DFT results

Formula; Case; Functional; Remark; Force pulling the fragment of 1 Al and 1 Cl back (at 65.42 fs) [eV/Å]; Force pulling the fragment of 1 Al and 1 Cl back (at 80.42 fs) [eV/Å]; Force pulling the fragment of 1 Al and 1 Cl back (at 93.92 fs) [eV/Å]
OH-bearing amorphous Al2O3 in reconstructed form, with HCl added at 0.9 per nm²; recoil ejection of AlCl from the surface, kick along the outward normal to the group fragment of 1 Al and 1 Cl as a whole, which has 4 Al-O bonds to the surface and whose Al lies 2.50 Å below the highest atom, 1.11 nm² cell at 0 K, one trajectory after a recoil of 20.39 eV; r2SCAN molecular dynamics; a learned potential made the glass; 0.93; 0.76; 0.62